{"formula": "TaMoPt2Se8", "sg": "P-6m2", "case": "uniaxial ε_[1-100] = +1.6%, ε⊥ = 0", "xc": "GFN1-xTB (tight binding)", "remark": "doubtful: it relaxed to a cell whose proportions differ from the given one's by over 8%", "N(E) within ~0.4 eV of EF [states/eV per atom]": 0.707, "energy difference ΔE with respect to the unstrained lattice [meV per atom]": 1.040, "uniaxial stress (+ tensile, − compressive) [GPa]": 1.204}
{"formula": "hcp Ta", "sg": "P63/mmc", "xc": "DFT-LDA", "N(E) within ~0.2 eV of EF [states/eV per atom]": 1.213, "avg. Fermi velocity vF [10⁵ m/s]": 5.312, "ΔE vs. BCC [meV per atom]": 309.1}
{"formula": "Ti2CuAl", "sg": "Cmmm", "xc": "DFT (PBEsol)", "N(E) within ~0.2 eV of EF [states/eV per atom]": 1.047, "avg. Fermi velocity vF [10⁵ m/s]": 3.003}
{"formula": "PbS2", "sg": "I4/mcm", "xc": "r2SCAN meta-GGA", "ΔHf [eV per atom]": -0.42}
{"formula": "GaAl3As3Sb", "sg": "Ima2", "xc": "LAK", "directional harmonic mean hole mass ⟨1/mh*⟩⁻¹ [m0]": 0.229}
{"formula": "MgAgCu", "sg": "Imma", "xc": "PW91", "N(E) within ~0.2 eV of EF [states/eV per atom]": 0.385}
{"formula": "gallium(II) selenide", "case": "free-standing 2D crystal, biaxially strained in plane by +1.5%", "xc": "DFT (PBEsol)", "ionization potential [eV]": 5.78}
{"formula": "Ti3Ta3Al2C4", "sg": "P-3m1", "xc": "DFT (PBEsol)", "N(E) within ~0.4 eV of EF [states/eV per atom]": 0.292}
{"formula": "cadmium(II) iodide", "case": "free-standing 2D crystal, biaxially strained in plane by +2.25%", "xc": "DFT (PBEsol)", "lowest zone-center optical phonon frequency (negative if imaginary) [1/cm]": 49.92}
{"formula": "TiPtIr2Si4", "sg": "Pm", "case": "uniaxial ε_[001] = +3%, ε⊥ = 0", "xc": "DFT (PBEsol)", "mean nearest-neighbor separation [Å]": 2.443, "minimum first-shell distance around Ir [Å]": 2.376, "maximum distance from Ir to its first-shell neighbors [Å]": 3.151}
{"formula": "TaNb3W4Mo4", "sg": "Cm", "case": "under uniaxial strain of -1.5% in the [100] direction", "xc": "DFT (PBE)", "atomic volume [Å3/atom]": 16.5}
{"formula": "MnCoS2", "sg": "R-3m", "case": "under uniaxial strain of -2% in the [0001] direction", "xc": "DFT-LDA", "magnetic moment per atom [μB/atom]": 1.09}
{"formula": "HfZrGe2O8", "sg": "Pmmm", "xc": "DFT (PBEsol)", "directional harmonic mean hole mass ⟨1/mh*⟩⁻¹ [m0]": 2.080}
{"formula": "Cs2SnPbCl3Br3", "sg": "Pm", "case": "under 4.5 GPa", "xc": "DFT-LDA", "remark": "doubtful: it relaxed to a cell whose proportions differ from the given one's by over 8%", "conduction-band effective mass [m0]": 0.26}
{"formula": "Ba2SrNb3O9", "sg": "P-3m1", "xc": "SevenNet-l3i5 (machine-learned potential)", "ΔHf [eV per atom]": -2.76}
{"formula": "Zr2S3Se", "case": "sheet, -0.8% biaxial strain in its plane", "xc": "GLLB-SC", "theoretical min. direct gap [eV]": 2.051}